{"compound": "calcium difluoride", "space_group": "Fm-3m", "system": "interstitial Ta atom", "method": "HSE", "remark": "a lower state may be missing; spin-orbit coupling matters here, and is left out; less sure for a partly filled d or f shell; the host's gap may be too narrow; this method missed its lab check", "(3+/4+) transition level above the valence band [eV]": 3.86, "(3+/4+) transition level below the conduction band [eV]": 5.59, "(2+/3+) triple donor level above the valence band [eV]": 5.96, "(2+/3+) triple donor level below the conduction band [eV]": 3.49, "(+/2+) double donor level above the valence band [eV]": 6.93, "(+/2+) double donor level below the conduction band [eV]": 2.52}
{"compound": "2H-tungsten(IV) sulfide", "space_group": "P63/mmc", "system": "substitutional Sn on the S site", "method": "r²SCAN+rVV10 with HSE06 band edges", "remark": "a charge may not be stable", "(0/+) donor level above the valence band [eV]": 0.07, "(0/+) donor level below the conduction band [eV]": 1.51}
{"compound": "yttrium aluminum garnet (Y3Al5O12)", "system": "substitutional Ta on the Y site", "method": "DD-RSH-CAM", "remark": "spin-orbit coupling matters here, and is left out; less sure for a partly filled d or f shell; the carriers may be the host's own; a charge may not be stable; the host's gap may be too wide", "(-/0) acceptor level above the valence band [eV]": 7.45, "(-/0) acceptor level below the conduction band [eV]": 0.64}
{"compound": "diamond cubic Si", "space_group": "Fd-3m", "system": "Co on Si's site, in its lowest form at each charge", "lab value": "Si (Fd-3m): defect level below the conduction band = 0.53 eV (for Co, acceptor, Co2- level)", "method": "HSEsol", "(2-/-) double acceptor level above the valence band [eV]": 0.92, "pressure coefficient of ε(-1/-2) − EV [meV/GPa]": 12, "pressure coefficient of the (-1/-2) transition level relative to the conduction band, as depth below the CBM [meV/GPa]": -29}
{"compound": "B1 magnesium monoxide", "system": "substitutional Sc on the Mg site", "method": "HSE", "remark": "less sure for a partly filled d or f shell; the host's gap may be too narrow; this method missed its lab check", "(0/+) donor level above the valence band [eV]": 6.27, "(0/+) donor level below the conduction band [eV]": 0.27}
{"compound": "sinoite (disilicon dinitride oxide)", "system": "substitutional Zn on the Si site", "method": "DD-RSH-CAM", "remark": "the carriers may be the host's own; a charge may not be stable; the host's gap may be too wide", "(2+/4+) transition level above the valence band [eV]": 0.68, "(2+/4+) transition level below the conduction band [eV]": 7.43}
{"compound": "Cl_Bi in free-standing monolayer BiOCl", "method": "HSE", "remark": "such values missed their lab check", "(0/2+) transition level above the valence band [eV]": 0.75, "(0/2+) transition level below the conduction band [eV]": 3.02, "vacuum-referenced (+2/0) charge transition level [eV]": -7.43}
{"compound": "cubic indium monoarsenide", "space_group": "F-43m", "system": "substitutional Ge on the As site", "lab value": "InAs (F-43m): defect level above the valence band = 0.014 eV (for Ge, acceptor); InAs (zincblende, F-43m): defect level above the valence band = 0.014 eV (for Ge, shallow acceptor)", "method": "r²SCAN+rVV10 with HSE06 band edges", "remark": "spin-orbit coupling matters here, and is left out; may be too deep; only probably shallow; this method missed its lab check", "(-/0) acceptor level above the valence band [eV]": 0.12, "(-/0) acceptor level below the conduction band [eV]": 0.31}
{"compound": "isolated Hf adatom on an unsupported 1T-SnS2 monolayer", "method": "rev-vdW-DF2", "remark": "depends on the cell's size; a carrier spreads over the cell; the same atoms are lower as another defect; such values missed their lab check", "(0/+) donor level above the valence band [eV]": 0.99, "(0/+) donor level below the conduction band [eV]": 0.49, "vacuum-referenced (+1/0) charge transition level [eV]": -5.95, "(-/0) acceptor level above the valence band [eV]": 2.14, "(-/0) acceptor level below the conduction band [eV]": -0.66, "vacuum-referenced (0/-1) charge transition level [eV]": -4.80}
{"compound": "Sn_B next to an adsorbed H atom in freestanding single-layer h-BN", "method": "dielectric-dependent range-separated hybrid r²SCAN", "remark": "such values missed their lab check", "(0/+) donor level above the valence band [eV]": 0.62, "vacuum-referenced (+1/0) charge transition level [eV]": -7.23, "(-/0) acceptor level above the valence band [eV]": 6.10, "vacuum-referenced (0/-1) charge transition level [eV]": -1.74}
{"compound": "wurtzite GaN", "space_group": "P63mc", "system": "F on N's site next to a vacancy of Ga, net spin 1 μB at charge 0 and 0 μB at charge -1", "method": "DD-r²SCAN", "(-/0) acceptor level above the valence band [eV]": 1.82, "(-/0) acceptor level below the conduction band [eV]": 1.87}
{"compound": "wurtzite beryllium monoxide", "space_group": "P63mc", "system": "substitutional Ta on the Be site", "method": "r²SCAN with HSE06 band edges", "remark": "not converged with the cell's size; spin-orbit coupling matters here, and is left out; less sure for a partly filled d or f shell; a charge may not be stable; an unsure finite-size correction; the host's gap may be too narrow", "(4-/3-) transition level above the valence band [eV]": 9.41, "(4-/3-) transition level below the conduction band [eV]": 0.15}
{"compound": "rhombohedral moly disulfide", "system": "substitutional Cl on the S site, on the 3a site with 3 Mo neighbours at a mean 2.40 Å", "method": "G0W0 from r²SCAN + r²SCAN+rVV10 relaxation energies", "remark": "not converged with the cell's size; not checked against measurements", "(0/+) donor level above the valence band [eV]": 0.87}
{"compound": "ordered Hf0.5Zr0.5O2", "space_group": "Pc", "system": "substitutional Cu on the Hf site, net spin 3 μB at charge +2 and 4 μB at charge +1, in a metastable form at charge +2", "method": "HISS", "remark": "the same atoms are lower as another defect; may be a broken-symmetry spin state; one charge is never the lowest (negative U); the spin is unsure; the host itself traps this carrier about as well; this method missed its lab check", "(+/2+) double donor level above the valence band [eV]": 0.87, "(+/2+) double donor level below the conduction band [eV]": 5.63}
{"compound": "4H-carborundum", "system": "interstitial Ta atom, net spin 0 μB at charge +1 and 1 μB at charge 0", "method": "HSE", "(0/+) donor level above the valence band [eV]": 2.35, "(0/+) donor level below the conduction band [eV]": 0.79}
{"compound": "trigonal tellurium", "space_group": "P3121", "system": "interstitial As atom", "method": "DD-RSH-CAM", "remark": "an unsure finite-size correction; a lower state may be missing; spin-orbit coupling matters here, and is left out; a charge may not be stable; this method missed its lab check", "(0/+) donor level above the valence band [eV]": 0.27, "(0/+) donor level below the conduction band [eV]": 0.17, "(-/0) acceptor level above the valence band [eV]": 0.29, "(-/0) acceptor level below the conduction band [eV]": 0.15}
{"compound": "bixbyite diindium trioxide", "space_group": "Ia-3", "system": "substitutional Re on the In site, in its lowest form at each charge", "method": "r²SCAN", "remark": "not checked against measurements", "(2+/3+) triple donor level above the valence band [eV]": 0.95, "pressure coefficient of ε(+3/+2) − EV [meV/GPa]": -28, "pressure coefficient of the (+3/+2) transition level relative to the conduction band, as depth below the CBM [meV/GPa]": 62}
{"compound": "wurtzite zinc monoxide", "system": "substitutional N on the O site, net spin 1 μB at charge 0 and 0 μB at charge -1", "lab value": "ZnO (P63mc): defect level above the valence band = 1.45 eV (single crystal, for N, deep acceptor, N on O site, charge transition level, excitation photoluminescence), defect level above the valence band = 1.46 eV (for N, deep acceptor, (0/-1) transition, N on O site, photoluminescence)", "method": "DD-r²SCAN", "remark": "this level is far from its measurements", "(-/0) acceptor level above the valence band [eV]": 1.94, "(-/0) acceptor level below the conduction band [eV]": 1.41}
{"compound": "α-quartz SiO2", "space_group": "P3221", "system": "Sc on Si's site", "method": "DD-RSH-CAM", "remark": "less sure for a partly filled d or f shell; the host's gap may be too wide; this method missed its lab check", "(-/0) acceptor level above the valence band [eV]": 3.70, "(-/0) acceptor level below the conduction band [eV]": 7.22}
{"compound": "anatase titanium(IV) oxide", "system": "substitutional N on the O site paired with substitutional N on the O site, in its lowest form at each charge", "method": "HSE", "remark": "the pair may not be bound; its two charges lie on unlike sites or axes; not checked against measurements", "(2-/2+) transition level above the valence band [eV]": 2.99, "pressure coefficient of ε(+2/-2) − EV [meV/GPa]": -13, "pressure coefficient of the (+2/-2) transition level relative to the conduction band, as depth below the CBM [meV/GPa]": 12}
{"compound": "cubic SrTiO3", "space_group": "Pm-3m", "system": "Ta on Sr's site", "method": "DD-RSH-CAM", "remark": "spin-orbit coupling matters here, and is left out; less sure for a partly filled d or f shell", "(2+/3+) triple donor level above the valence band [eV]": 3.80, "(2+/3+) triple donor level below the conduction band [eV]": 0.47}
{"compound": "monoclinic HfO2", "space_group": "P21/c", "system": "Mo on Hf's site", "method": "r²SCAN with HSE06 band edges", "remark": "less sure for a partly filled d or f shell; the host's gap may be too narrow", "(+/2+) double donor level above the valence band [eV]": 2.11, "(+/2+) double donor level below the conduction band [eV]": 3.58, "(0/+) donor level above the valence band [eV]": 2.66, "(0/+) donor level below the conduction band [eV]": 3.03, "(-/0) acceptor level above the valence band [eV]": 3.94, "(-/0) acceptor level below the conduction band [eV]": 1.74}
{"compound": "zinc-blende gallium monoarsenide", "system": "substitutional P on the Ga site", "method": "DD-RSH-CAM", "remark": "spin-orbit coupling matters here, and is left out", "(+/2+) double donor level above the valence band [eV]": 0.67, "(+/2+) double donor level below the conduction band [eV]": 0.90, "(0/+) donor level above the valence band [eV]": 0.97, "(0/+) donor level below the conduction band [eV]": 0.60}
{"compound": "1T-hafnium(IV) sulfide", "space_group": "P-3m1", "system": "substitutional Sn on the S site", "method": "HSE", "(0/2+) transition level above the valence band [eV]": 1.44, "(0/2+) transition level below the conduction band [eV]": 0.40}